DFT-HSE06 predicts that Rb₂RuI₆ [Fm3̄m, No. 225] (remark: doubtful: it includes the strain energy of another functional's geometry) has a ΔH_f of -0.89 eV atom⁻¹. DFT-PBEsol predicts that ScZrRuIn [P4mm, No. 99] has a ΔH_f of -0.54 eV atom⁻¹. N12 gives LaSe₂ [Immm, No. 71] a ΔH_f of -1.64 eV atom⁻¹. PET-MAD-S 1.6 (machine-learned potential) gives AuIn₈ [I4/mmm, No. 139] a ΔH_f of -0.01 eV atom⁻¹. DFT-r2SCAN gives Ga₃Al₂N₂P₃ [Cm, No. 8] a ΔH_f of -0.60 eV atom⁻¹. r²SCAN+SOC predicts that TaNb2 [Cmmm] has a ΔH_f of 0.00 eV atom⁻¹. r²SCAN+SOC gives Ir₃Cu₄Al₃ [P2/m, No. 10] (remark: doubtful: it includes the strain energy of another functional's geometry) a ΔH_f of -0.27 eV atom⁻¹. DFT-HSE06 predicts that Hf₃Ti₂Sb₃ [P6₃/mcm, No. 193] has a ΔH_f of -0.62 eV atom⁻¹. DFT-HSE06 predicts that Sr2NiPdIn2 [Pmn21] (remark: doubtful: it includes the strain energy of another functional's geometry) has a ΔH_f of -0.51 eV atom⁻¹. optB88-vdW predicts that Sc5Sb4S [I4/mmm] (remark: doubtful: it includes the strain energy of another functional's geometry) has a ΔH_f of -1.20 eV atom⁻¹. DFT-PBEsol predicts that KNa2LaI6 [R3] has a ΔH_f of -1.56 eV atom⁻¹. GAM predicts that LiZn3Sc8Ni4 [I4/mmm] has a ΔH_f of -0.25 eV atom⁻¹. DFT-r2SCAN predicts that Nb4VIr5 [P4/mmm] has a ΔH_f of -0.59 eV atom⁻¹. LAK gives a sheet of MgS2C2O6F6 [R-3] (1 layer) (remark: doubtful: it includes the strain energy of another functional's geometry) a ΔH_f of -1.80 eV atom⁻¹. OFR2 gives TiAuCu₂ [Fm3̄m, No. 225] a ΔH_f of -0.20 eV atom⁻¹. SOGGA predicts that SnWMoSe₅S [Cm, No. 8] (remark: doubtful: it includes the strain energy of another functional's geometry) has a ΔH_f of -0.41 eV atom⁻¹.